BaLaZnIn₃ (#156) was studied in DFT (PBEsol) (remark: doubtful: the cell and its end members may not have kept one structure), where its enthalpy of mixing ΔH_mix from the P6/mmm end members BaLaZn₄ and BaLaIn₄ equals -40 meV per atom.